Simulation summary

Calculations on hcp Ir (P63/mmc) with optB88-vdW (remark: doubtful) yield a mean Fermi velocity ⟨v<sub>F</sub>⟩ of 5.084 10⁵ m/s.

Calculations on monoclinic Hf1 I8 Zr1 (#3) with HSE06@PBE yield a calculated band gap E<sub>g</sub> of 2.88 eV.